[r²SCAN] Ba2UCoO6 [Fm-3m] (remark: doubtful): D(E) averaged from about 0.4 eV below to about 0.4 eV above E_F = 0.453 states/eV per atom, spin polarization ratio near the Fermi energy = -77.48 %
[LDA] Mg6ZnGa2 [P-62m]: D(E) averaged from about 0.4 eV below to about 0.4 eV above E_F = 0.375 states/eV per atom
[HSE] ZnBi2O4 [C2/m]: min. internuclear distance = 2.003 Å
[vdW-DF3-opt1] Sr2Au4Ga3Al [C222], In on the Au site (In(Au)) (site 3 of 3), 1 out of 12 (remark: doubtful: it includes the strain energy of another functional's geometry): energy of substitution = 0.97 eV
[r²SCAN] Mn3Pt [Pm-3m], As on the Mn site (As(Mn)), 1 out of 24 (remark: doubtful: the cells may be in different spin or electronic states, so their differences needn't come from the stated change): M_tot per cell = 81.43 μ_B
[v2-sregTM] Mn3Ir [Pm-3m], (1 1 1) surface plane, film thickness 8.2 Å (remark: doubtful: the cells may be in different spin or electronic states, so their differences needn't come from the stated change): net magnetic moment μ = 0.14 μB/atom
[rev-vdW-DF2] Mn4AlGe [Pmc21], Sn on the Al site (Sn(Al)), 1 out of 4 (remark: doubtful: the cells may differ in a second way, such as a distortion that only some of them made, so their differences needn't come from the stated change): D(E) averaged from about 0.4 eV below to about 0.4 eV above E_F = 0.881 states/eV per atom, spin polarization ratio near the Fermi energy = -13.58 %, M_tot per cell = 46.13 μ_B, maximum local spin moment = 2.998 μ_B
[GGA-PBEsol] Cu2BiO4 [C2/c], Sb on the Bi site (Sb(Bi)), 1 out of 4 (remark: doubtful: it relaxed to a cell whose proportions differ from the given one's by over 8%): D(E) averaged from about 0.4 eV below to about 0.4 eV above E_F = 0.455 states/eV per atom, spin polarization ratio near the Fermi energy = 4.54 %, M_tot per cell = 2.127 μ_B, maximum local spin moment = 0.317 μ_B
[MACE-MPA-0 (machine-learned potential)] NbVW2Ti4C8 [C2/m]: K_0 = 307 GPa
[r²SCAN] Ta3Mo [Pmma], (001) surface, 9.2 Å film: D(E) averaged from about 0.2 eV below to about 0.2 eV above E_F = 1.009 states/eV per atom
[HSE] CuAg3Cd2Ge2Se4Te4 [P1]: Cu–neighbour distance averaged over the 4 closest atoms = 2.541 Å
[GGA-PBEsol] MnAu2Ag [I-4m2], (1 0 0) surface plane, film thickness 8.0 Å: WF = 4.62 eV
[HSE] copper(I) tetracyanoborate [P-43m], F on the B site (F(B)), 1 out of 4 (remark: doubtful: the cell isn't fully relaxed): calculated width of the largest electronic gap close to E_F = 2.720 eV, calculated energy gap between occupied and unoccupied states = 2.720 eV
[r²SCAN] LaUAs2 [P4/mmm]: net magnetic moment μ = 0.65 μB/atom
[GGA-PBEsol] NiAuSnSb, (11-20) film, about 10 Å thick (on the ordered crystal's own axes), with In for the outermost Sn: ⟨d_NN⟩ = 2.573 Å, vertical height h between the lowest and highest atoms = 8.231 Å, nearest-neighbour separation between a substitutional atom and the host film = 2.606 Å
[optB88-vdW] TlCuS [P4/nmm], Pd on the Cu site (Pd(Cu)), 1 out of 8: calculated width of the largest electronic gap close to E_F = 0.207 eV, calculated energy gap between occupied and unoccupied states = 0.000 eV
[GGA-PBEsol] Fe2CoPtB2 [Fmm2], (1 1 0) surface plane, film thickness 5.5 Å: WF = 4.78 eV
[HSE] PtPd3Te8 [P-3m1], Fe substituting for Pd (site 2 of 2), 1 in 9: energy of substitution = 1.74 eV
[HISS] Sc3S2 [R-3m], (11-20) surface plane, film thickness 3.6 Å (remark: doubtful: it includes the strain energy of another functional's geometry): surface energy γ = 1.26 J m-2
[HSE] CoPt5 [Amm2], neutral O in an interstitial position (O(i)), supercell size: 36 atoms (remark: doubtful): M_tot per cell = 21.96 μ_B
[vdW-DF3-opt2] Ba4GaO [Pmn21]: calculated E_g = 0.00 eV
[GGA-PBEsol] WIrCo2 [Cmcm]: net magnetic moment μ = 0.13 μB/atom
[HSE] CaV2O5 [Pmmn], La on the Ca site (La(Ca)), 1 out of 4 (remark: doubtful): maximum local spin moment = 1.229 μ_B
[HSE] Ti6CuRhPt4 [I4/mmm]: atomic volume = 14.9 A^3/atom